Calculations on LaRuIrSi₂ (I4̄m2, #119) with GGA-PBEsol yield a formation energy from the elements of -1.01 eV atom⁻¹.